Simulation summary

| crystal | system | functional | remark | result |
|---|---|---|---|---|
| a-Si3N4 surface bearing 4.3 NH2 groups and 4.3 NH groups per nm² | reaction N-H* + WF6 → N-WF5* + HF at a full inhibitor layer of acetylacetone (enol) (bound by Hacac + NH2* → C5H7O2* + NH3; 3.4 per nm²), 1.16 nm² supercell | HSE06-D3(BJ)//r²SCAN+rVV10 | not checked against measurements; a structure isn't fully relaxed; from a constrained structure, not a true saddle; its edge-sharing tetrahedra may be unusually reactive; one patch of a glass that a learned potential made; the slab has a lower form | E_TS relative to the separated reactants 3.61 eV; activation barrier from the adsorbed state 3.95 eV; change in transition-state energy due to the inhibitor (inhibited − uninhibited, most favorable site on each) 4.25 eV |
| amorphous SiO2 with 4.1 OH per nm² | reaction [C4H12NSi]* + Mo(CO)6 → [C4H12NSi]Mo(CO)5* + CO at a full inhibitor layer of bis(dimethylamino)dimethylsilane (bound by SiMe2(NMe2)2 + H* → SiC4H12N* + C2H7N; 2.1 per nm²), 1.45 nm² cell | r²SCAN+rVV10 | not checked against measurements; one patch of a glass that a learned potential made; the slab has a lower form | E_TS relative to the separated reactants 1.02 eV; activation barrier from the adsorbed state 1.57 eV; energy of the adsorbed products relative to the separated reactants 0.30 eV; energy of the separated products relative to the separated reactants 0.32 eV |
| amorphous Al2O3 surface with an OH density of 7.2 nm⁻² | reaction O-H* + MoCl5 → O-MoCl4* + HCl at a full inhibitor layer of HCOOH (bound by HCOOH + OH* → CHO2* + H2O; 4.5 per nm²), 1.11 nm² supercell | rev-vdW-DF2//r²SCAN+rVV10 | not checked against measurements; an unconfirmed saddle; one patch of a glass that a learned potential made; other bonds change too; the slab has a lower form | E_TS relative to the separated reactants 1.06 eV; activation barrier from the adsorbed state 2.26 eV; change in transition-state energy due to the inhibitor (inhibited − uninhibited, most favorable site on each) 2.08 eV |
| bare molybdenum(110) | reaction MoO2(acac)2 → MoO(acac)2* + O* (MoO2(acac)2 = bis(acetylacetonato)dioxomolybdenum) at a full inhibitor layer of butanethiol (bound by BuSH → C4H9S* + ½ H2; 5.9 per nm²), 1.54 nm² supercell | optB88-vdW//r²SCAN+rVV10 | not checked against measurements; from a constrained structure, not a true saddle | E_TS relative to the separated reactants 4.76 eV; activation barrier from the adsorbed state 5.71 eV; change in transition-state energy due to the inhibitor (inhibited − uninhibited, most favorable site on each) 10.42 eV |